Q: What does rev-vdW-DF2 with HSE06 band edges give for a substitutional gold impurity at the germanium site (Au<sub>Ge</sub>) in alpha-quartz GeO<sub>2</sub> [#152] (Δμ<sub>i</sub> = 0 for all elements, relative to the elemental phases) (remark: not checked against measurements)?
A: The defect formation energy at mid-gap is 7.59 eV and the most stable charge state with the Fermi level at midgap is -1 e.

Task: estimate the r2SCAN+rVV10 with HSE06 band edges result for Pb on Bi's site in rhombohedral Bi2Te3 [R-3m] (with the pure elements as reservoirs) (remark: not checked against measurements).
Answer: defect formation energy at mid-gap -0.19 eV and most stable charge state with the Fermi level at midgap -1 e

Task: estimate the r2SCAN+rVV10 with HSE06 band edges result for a substitutional niobium impurity at the antimony site (Nb<sub>Sb</sub>) in rhombohedral Sb<sub>2</sub>Te<sub>3</sub> [#166] (Δμ<sub>i</sub> = 0 for all elements, relative to the elemental phases) (remark: an unsure finite-size correction; not checked against measurements).
Answer: defect formation energy at mid-gap -0.23 eV and most stable charge state with the Fermi level at midgap 0.00 e

Q: What does rev-vdW-DF2 with HSE06 band edges give for a substitutional rhenium impurity at the indium site (Re<sub>In</sub>) in ordered In<sub>0.25</sub>Al<sub>0.75</sub>P [#215] (chemically ordered alloy, elemental reservoirs (Δμ<sub>i</sub> = 0 for all species)) (remark: not checked against measurements)?
A: The defect formation energy at mid-gap is 2.59 eV and the most stable charge state with the Fermi level at midgap is 0.00 e.

Task: estimate the HSE06 result for a substitutional barium impurity at the niobium site (Ba<sub>Nb</sub>) in B-Nb<sub>2</sub>O<sub>5</sub> [#15] (Δμ<sub>i</sub> = 0 for all elements, relative to the elemental phases) (remark: a hybrid suits this metal reservoir poorly; not checked against measurements).
Answer: defect formation energy at mid-gap 6.16 eV, most stable charge state with the Fermi level at midgap -1 e, defect formation energy at the valence band maximum (q = +3) 2.42 eV, defect formation energy at the valence band maximum (q = +1) 4.96 eV, defect formation energy at the valence band maximum (q = 0) 6.42 eV and defect formation energy at the valence band maximum (q = -1) 8.20 eV

Q: What does r2SCAN with HSE06 band edges give for a substitutional iridium impurity at the aluminum site (Ir<sub>Al</sub>) in ordered Ga<sub>0.875</sub>Al<sub>0.125</sub>As [#216] (chemically ordered alloy, elemental reservoirs (Δμ<sub>i</sub> = 0 for all species)) (remark: a lower state may be missing; not checked against measurements)?
A: The defect formation energy at mid-gap is 2.79 eV and the most stable charge state with the Fermi level at midgap is 0.00 e.

Q: What does rev-vdW-DF2 with HSE06 band edges give for a substitutional lanthanum impurity at the magnesium site (La<sub>Mg</sub>) in ordered Mg<sub>0.25</sub>Zn<sub>0.75</sub>Se [#215] (chemically ordered alloy, elemental reservoirs (Δμ<sub>i</sub> = 0 for all species)) (remark: not checked against measurements)?
A: The defect formation energy at mid-gap is -0.34 eV and the most stable charge state with the Fermi level at midgap is 1 e.

Task: estimate the r2SCAN with HSE06 band edges result for a substitutional cerium impurity at the strontium site (Ce<sub>Sr</sub>) in Aurivillius-phase SrBi<sub>2</sub>Ta<sub>2</sub>O<sub>9</sub> [#36] (Δμ<sub>i</sub> = 0 for all elements, relative to the elemental phases) (remark: not checked against measurements).
Answer: defect formation energy at mid-gap -2.53 eV and most stable charge state with the Fermi level at midgap 2 e

Q: What does HSE06 give for a substitutional copper impurity at the bismuth site (Cu<sub>Bi</sub>) in rhombohedral Bi<sub>2</sub>Se<sub>3</sub> [#166] (Δμ<sub>i</sub> = 0 for all elements, relative to the elemental phases) (remark: not checked against measurements)?
A: The defect formation energy at mid-gap is 1.03 eV, the most stable charge state with the Fermi level at midgap is -2 e and the defect formation energy at the valence band maximum (q = -2) is 1.87 eV.

Q: What does rev-vdW-DF2 with HSE06 band edges give for interstitial Si in rhombohedral BaTiO3 [R3m] (with the pure elements as reservoirs) (remark: a lower state may be missing; not checked against measurements)?
A: The defect formation energy at mid-gap is 0.13 eV and the most stable charge state with the Fermi level at midgap is 4 e.

Task: estimate the rev-vdW-DF2 with HSE06 band edges result for a substitutional indium impurity at the lead site (In<sub>Pb</sub>) in B1 PbS (Δμ<sub>i</sub> = 0 for all elements, relative to the elemental phases) (remark: not checked against measurements).
Answer: defect formation energy at mid-gap 0.30 eV and most stable charge state with the Fermi level at midgap 1 e

Task: estimate the r2SCAN+rVV10 with HSE06 band edges result for a substitutional selenium impurity at the arsenic site (Se<sub>As</sub>) in ordered AlSb<sub>0.5</sub>As<sub>0.5</sub> [#115] (chemically ordered alloy, elemental reservoirs (Δμ<sub>i</sub> = 0 for all species)) (remark: not checked against measurements).
Answer: defect formation energy at mid-gap -0.28 eV and most stable charge state with the Fermi level at midgap 1 e